{"compound": "amorphous Si3N4 with surface densities of 4.3 NH2 and 4.3 NH per nm²", "system": "reaction AsH3 → AsH2* + H* (with the H going to the surface's N, opening one of the surface's Si-N bonds), supercell area 1.16 nm², p_gas = 10 Pa", "method": "transition-state theory on HSE06-D3(BJ)//r²SCAN+rVV10", "remark": "r2SCAN+rVV10 missed its lab check on sticking probabilities; its edge-sharing tetrahedra may be unusually reactive; one patch of a glass that a learned potential made; the product can fall back, so it assumes a further step that takes 1 s; the slab has a lower form", "log10(net TOF / s⁻¹) at 150 °C, without competing reactions": -10.2, "log10(net TOF / s⁻¹) at 250 °C, without competing reactions": -10.5, "log10(net TOF / s⁻¹) at 350 °C, without competing reactions": -10.7, "log10(net TOF / s⁻¹) at 450 °C, without competing reactions": -10.7}